LaGe (Cmcm) by DFT-r2SCAN => worst-axis ρ<sub>0λ</sub> 27.9 ×10⁻¹⁶ Ω m²
Ca<sub>2</sub>Zn<sub>4</sub>InGe<sub>3</sub> (P-4m2) by DFT-r2SCAN => worst-axis ρ<sub>0λ</sub> 193 ×10⁻¹⁶ Ω m²
Sr<sub>2</sub>CaPd<sub>2</sub>Pt<sub>7</sub> (R-3m) by DFT-r2SCAN => worst-axis ρ<sub>0λ</sub> 56.2 ×10⁻¹⁶ Ω m²
W<sub>2</sub>MoAl<sub>4</sub>Ge<sub>2</sub> (C2) by DFT-r2SCAN => worst-axis ρ<sub>0λ</sub> 47.4 ×10⁻¹⁶ Ω m²